Computed values

La3O4I (space group P4/mmm) by r2SCAN+rVV10 → ΔHf -3.5 eV atom⁻¹
VCrO5 (space group Cm) by r2SCAN → ΔHf -2.2 eV atom⁻¹
Rh2Al2ZnO7 (space group R3m) by r2SCAN → ΔHf -2.0 eV atom⁻¹
AlOs2DyC (space group Cmcm) by r2SCAN → ΔHf -0.4 eV atom⁻¹
WC-type ZrTe by r2SCAN+rVV10 → ΔHf -1.1 eV atom⁻¹
Sn2Tl2S5 (space group C2/c) by r2SCAN+rVV10 → ΔHf -0.5 eV atom⁻¹
CuPtMg (space group Pnma) by r2SCAN → ΔHf -0.5 eV atom⁻¹
ScS2 (space group P-3m1) by PBE → ΔHf -1.3 eV atom⁻¹